Within r²SCAN+rVV10 with HSE06 band edges, P-3m1 BaMg2Bi2(0001) on F-43m AlSb(110) (remark: this method missed its lab check) is found to have a barrier height for holes going from the film to the substrate of 0.58 eV.
Within r²SCAN+rVV10 with HSE06 band edges, calcium molybdate (001) with a lanthanum stannate (100) overlayer is found to have a barrier height for holes going from the film to the substrate of -0.74 eV and a barrier height for electrons going from the substrate to the film of -1.11 eV.